We ran DFT-r2SCAN on tetragonal BaSrTi2O6 (BST 50/50) [P4/mmm, #123] and found that its electron effective mass is 0.60 m_0.

When orthorhombic WRuIrCo [Pmmm, #47] (uniaxial [100] strain of -0.75%) is calculated with DFT-PBEsol, the distance from iridium to the furthest atom in its first coordination sphere is 2.677 angstrom and the mean ε_trans is 0.257 %.